{"formula": "Li2SrSiO4", "sg": "P3121", "xc": "r²SCAN", "E_form [eV/atom]": -2.90}
{"formula": "Pb6 Te7 Y1", "sg": "R-3", "xc": "r²SCAN+rVV10", "E_form [eV/atom]": -0.63}
{"formula": "Cd1 O3 Ra2", "sg": "Imm2", "xc": "r²SCAN+rVV10", "E_form [eV/atom]": -2.15}
{"formula": "Rb2P3", "sg": "Fmmm", "xc": "r²SCAN+rVV10", "E_form [eV/atom]": -0.56}
{"formula": "Mo1 N1 O7 Si7 Sr24", "sg": "P1", "xc": "r²SCAN+rVV10", "E_form [eV/atom]": -1.29}
{"formula": "Ag2 Ge5 O8", "sg": "P21/c", "xc": "r²SCAN", "E_form [eV/atom]": -1.36}
{"formula": "NbRhSi", "sg": "Pnma", "xc": "r²SCAN", "E_form [eV/atom]": -0.93}
{"formula": "Al1 Cl3 Li1 Nb2 Se4", "sg": "R3", "xc": "optB86b-vdW", "E_form [eV/atom]": -1.23}
{"formula": "Ba1 H4 Si1", "sg": "Pnma", "xc": "r²SCAN", "E_form [eV/atom]": -0.30}
{"formula": "B1 Ca6 H3 Mn8 Na2 O45 Si15", "sg": "P1", "xc": "r²SCAN+U", "E_form [eV/atom]": -2.80}
{"formula": "As6 Y5", "sg": "R-3m", "case": "no spin", "xc": "r²SCAN", "E_form [eV/atom]": -1.47}
{"formula": "K5Bi4SbSe2S8", "sg": "R-3m", "xc": "r²SCAN+rVV10", "E_form [eV/atom]": -0.92}
{"formula": "Ba2CaH6", "sg": "Pnma", "xc": "r²SCAN+rVV10", "E_form [eV/atom]": -0.65}
{"formula": "Na8 O6 Si1", "sg": "P63cm", "xc": "r²SCAN", "E_form [eV/atom]": -1.87}
{"formula": "CsYSeS", "sg": "P21/m", "xc": "r²SCAN", "E_form [eV/atom]": -2.08}
{"formula": "Al8 Mo4 Si1 Zn3", "sg": "P4/mmm", "xc": "r²SCAN", "E_form [eV/atom]": -0.26}
{"formula": "Cl1 F1 K1", "sg": "I4/mmm", "xc": "r²SCAN", "E_form [eV/atom]": -2.02}
{"formula": "Ge1 Pt1 Se1", "sg": "Pca21", "xc": "r²SCAN+rVV10", "E_form [eV/atom]": -0.62}
{"formula": "Zn2GeO4", "sg": "R-3", "xc": "r²SCAN+rVV10", "E_form [eV/atom]": -1.77}
{"formula": "B4 Nb2 Ti1", "sg": "Immm", "xc": "r²SCAN", "E_form [eV/atom]": -0.95}
{"formula": "HfZrO4", "sg": "P-4m2", "xc": "r²SCAN", "E_form [eV/atom]": -3.73}
{"formula": "Au1 C1 Mo2 O2", "sg": "P-6m2", "xc": "r²SCAN", "E_form [eV/atom]": -1.00}
{"formula": "Mg2 Zn2 Zr3", "sg": "I4/mmm", "xc": "r²SCAN", "E_form [eV/atom]": -0.16}
{"formula": "Mo6 N39 Ti30 W1", "sg": "P3", "xc": "r²SCAN", "E_form [eV/atom]": -1.62}